- rhombohedral TiBaO₃ (R3m, #160), Ag on the Ti site (Ag_{Ti}), Δμi = 0 for all elements, relative to the elemental phases: r2SCAN with HSE06 band edges (remark: not checked against measurements) formation energy for EF in the middle of the band gap 10.33 eV, preferred defect charge q with the electron chemical potential at mid-gap -2 e